{"compound": "La3Ru2Sn2", "space_group": "Immm", "method": "r2SCAN meta-GGA", "absorption of a small sphere in water (400 to 700 nm) [μm²/μm³]": 15, "absorption of a small sphere in water (700 to 1350 nm) [μm²/μm³]": 6.3}
{"compound": "Ba₂TaVS₆", "space_group": "C2/m, #12", "method": "r2SCAN meta-GGA", "mean Bader charge (Ba) [e]": 1.55, "mean Bader charge (Ta) [e]": 2.20, "mean Bader charge (V) [e]": 1.55, "mean Bader charge (S) [e]": -1.14}
{"compound": "Pb₄VO₅(BO₃)", "space_group": "P2₁/c, #14", "method": "r2SCAN meta-GGA", "mean Bader charge (Pb) [e]": 1.40, "mean Bader charge (V) [e]": 2.22, "mean Bader charge (B) [e]": 2.40, "mean Bader charge (O) [e]": -1.28}
{"compound": "Ti₅SiSb₃", "space_group": "P6₃/mcm, #193", "method": "r2SCAN meta-GGA", "colour CIELAB (L*)": 74, "colour CIELAB (a*)": 0.00, "colour CIELAB (b*)": 2, "colour CIELAB (C*)": 2}
{"compound": "RbKWS₄", "space_group": "P2₁/m, #11", "method": "r2SCAN+rVV10", "hole mass (along b) [m_e]": 0.71, "hole mass (at 3° from a) [m_e]": 1.3, "hole mass (at 3° from the normal to the ab plane) [m_e]": 29}
{"compound": "Fr₂KInBr₆", "space_group": "Fm3̄m, #225", "method": "r2SCAN+rVV10", "mean electron mass [electron masses]": 0.45}
{"compound": "BaMgP", "space_group": "P4/nmm, #129", "method": "r2SCAN+rVV10", "field gradient Vzz (Ba) [×10²¹ V/m²]": -5.39, "field gradient's asymmetry (Ba)": 0.00, "quadrupole coupling size (Ba) [MHz]": 30.8, "highest NQR line (Ba) [MHz]": 15.4, "field gradient Vzz (Mg) [×10²¹ V/m²]": 0.24, "field gradient's asymmetry (Mg)": 0.00}
{"compound": "CaAg₃In₂", "space_group": "C2/m, #12", "method": "r2SCAN meta-GGA", "remark": "metallic, and in good metals electrons carry most of the heat", "bulk over shear modulus": 3.06, "longitudinal sound speed [km/s]": 3.52, "transverse sound speed [km/s]": 1.68, "mean sound speed [km/s]": 1.89, "Debye temperature [K]": 201, "minimum lattice thermal conductivity [W/(m K)]": 0.49}
{"compound": "Mo₂Ni₅Pt₂", "space_group": "C2/m, #12", "method": "r2SCAN meta-GGA", "plasma frequency [eV]": 2.85, "rms Fermi velocity [×10⁵ m/s]": 1.98, "resistivity times mean free path [×10⁻¹⁶ Ω m²]": 13.3, "lowest plasma frequency [eV]": 2.20, "highest plasma frequency [eV]": 3.40, "resistivity times mean free path along best axis [×10⁻¹⁶ Ω m²]": 9.53}
{"compound": "C₈H₂₄FeN₂Se₁₀Sn₄", "space_group": "I4̄, #82", "method": "r2SCAN+rVV10", "electrons per atom (filled shells, Se 4p)": 4.6, "band centre from the valence band top (filled shells, Se 4p) [eV]": -2.90}
{"compound": "Cs₃LiIrO₄", "space_group": "C2/c, #15", "method": "HSE06 hybrid DFT", "calculated band gap [eV]": 2.52}
{"compound": "WMn₂B₄", "space_group": "Immm, #71", "method": "r2SCAN meta-GGA", "states at the Fermi level [per eV per atom]": 0.30}
{"compound": "Fr₄Rb₃F₈", "space_group": "C2/m, #12", "method": "r2SCAN meta-GGA", "mean Bader charge (Fr) [e]": 0.95, "mean Bader charge (Rb) [e]": 0.90, "mean Bader charge (F) [e]": -0.81}
{"compound": "Fr₂RbZrOF₅", "space_group": "I4mm, #107", "method": "r2SCAN shifted to the HSE06 gap", "refractive index at 589 nm (across c)": 1.58, "refractive index at 589 nm (along c)": 1.65}
{"compound": "MnCr₃Se₈", "space_group": "R3̄m, #166", "method": "r2SCAN+rVV10", "nearest neighbours (Mn–Se) [Å]": 2.47, "nearest neighbours (Cr–Se) [Å]": 2.49}
{"compound": "Ba3SnGe2O8", "space_group": "P-3m1", "method": "r2SCAN meta-GGA", "shear modulus [GPa]": 26.3, "Young's modulus [GPa]": 70.7, "Poisson ratio": 0.34, "density [g/cm³]": 5.69, "hydrostatic bulk modulus [GPa]": 74.4, "universal anisotropy index": 1.5}
{"compound": "La₂Hf₂O₇", "space_group": "Cmc2₁, #36", "method": "r2SCAN meta-GGA", "electron density of states mass [m_e]": 2.9, "effective density of conduction states at 300 K [per cm³]": 1.2e+20, "distance to the next conduction band [eV]": 0.18, "hole mass [m_e]": 4.9, "hole density of states mass [m_e]": 8.7, "effective density of valence states at 300 K [per cm³]": 6.4e+20}
{"compound": "Hg₃ZrSe₂F₆", "space_group": "P3̄m1, #164", "method": "r2SCAN meta-GGA", "mean Bader basin volume (Hg) [Å³]": 23.7, "mean Bader basin volume (Zr) [Å³]": 9.9, "mean Bader basin volume (Se) [Å³]": 29.1, "mean Bader basin volume (F) [Å³]": 15.7}
{"compound": "Mg₂WMoO₆", "space_group": "P2₁/c, #14", "method": "r2SCAN+U", "elastic constant (C11) [GPa]": 301, "elastic constant (C12) [GPa]": 158, "elastic constant (C13) [GPa]": 109, "elastic constant (C22) [GPa]": 358, "elastic constant (C23) [GPa]": 118, "elastic constant (C33) [GPa]": 311}
{"compound": "LiNpSnCl₆", "space_group": "P3̄1c, #163", "method": "r2SCAN+rVV10", "calculated band gap [eV]": 1.81}
{"compound": "Ba₃Ga₂Al₂", "space_group": "Immm, #71", "method": "r2SCAN meta-GGA", "quadrupole coupling size (Al) [MHz]": 5.67, "highest NQR line (Al) [MHz]": 1.69}
{"compound": "Sr₄BiSbO", "space_group": "Cmcm, #63", "method": "r2SCAN shifted to the HSE06 gap + SOC", "calculated onset above band gap [eV]": 0.31, "onset of direct absorption at 10 per μm [eV]": 2.18, "direct absorption at 589 nm [per μm]": 8.6, "efficiency of an ideal solar cell 0.5 μm thick by direct absorption [%]": 24.8}
{"compound": "Sr₂Au₄Ge₃Sb", "space_group": "P4̄m2, #115", "method": "r2SCAN meta-GGA", "colour CIELAB (L*)": 73, "colour CIELAB (a*)": 0.00, "colour CIELAB (b*)": -2, "colour CIELAB (C*)": 2}
{"compound": "Rb₂PaNp₃O₁₂", "space_group": "P1̄, #2", "method": "r2SCAN+U", "net spin moment (with spin-orbit coupling) [μB per formula unit]": 1.89}